DFT results

We ran DFT (r2SCAN) on Nb3Ir2NiZnAl2 (Amm2) and found that its heat of formation is -0.56 eV per atom. We ran DFT-PBEsol on VAu5 intermetallic (P2/m) and found that its bulk elastic modulus is 167 GPa. When MgRh2In intermetallic (Fm-3m) is calculated with DFT-PBEsol, the density of states N(E) averaged over approximately EF ± 0.2 eV is 0.333 states/eV per atom and the mean carrier speed at the Fermi energy is 6.887 10⁵ m/s. We ran DFT (r2SCAN) on cesium rubidium telluride (CsRbTe) (P4/nmm) (remark: without LO-TO splitting) and found that its highest Γ-point phonon frequency is 81 cm-1. When Zr4CdSiC2 (P-6m2) (on the lattice of Zr4InSiC2) is calculated with DFT (LDA), the calculated bandgap is 0.00 eV. When Rb2Cu2OSe (Amm2) is calculated with DFT (LDA), the effective mass of electrons is 0.42 m₀. When cesium rubidium sodium sulfide (CsRbNa2S2) (P4mm) is calculated with DFT (LDA), the effective mass of electrons is 0.27 m₀. When SrPbSO6 (P312) is calculated with DFT (r2SCAN), the effective mass of electrons is 0.45 m₀. We ran PET-MAD-S 1.6 (machine-learned potential) on ScTa2 (Fd-3m) and found that its V/N is 20.6 Å³ per atom. We ran MACE-MPA-0 (machine-learned potential) on NbAu5 intermetallic (Cmmm) (-0.8% uniaxial strain along [001]) (remark: doubtful: it relaxed to a cell whose proportions differ from the given one's by over 8%) and found that its strain energy is 0.209 meV/atom and its stress along the uniaxial loading direction (positive for tension) is -0.458 GPa. We ran DFT (r2SCAN) on IrIn6 intermetallic (P4/mmm) and found that its lowest q = 0 optical phonon frequency ν_opt (minus sign if imaginary) is 13.48 cm-1. We ran HISS on Ga3Al2N3P2 (R3m) (on the lattice of Ga3Al2N3As2) and found that its density of states N(E) averaged over approximately EF ± 0.2 eV is 0.019 states/eV per atom. When Mg3Mn3Se4Te2 (P3m1) is calculated with DFT (r2SCAN) (remark: not the ground state), the V/N is 28.2 Å³ per atom. When CGe2Pb2Si3 (C2) is calculated with PET-MAD-S 1.6 (machine-learned potential), the speed of sound (shear waves, polycrystal) is 2.573 km/s and the θD^el is 304.5 K. We ran hybrid DFT (HSE06) on TiNb3C2N2 (P4/mmm) and found that its V/N is 10.5 Å³ per atom. When silver lead bromide (Ag2PbBr4) (C2/m) (+1.5% biaxial strain in the (010) plane, other dimensions held) is calculated with RS-DDH, the calculated bandgap is 4.07 eV.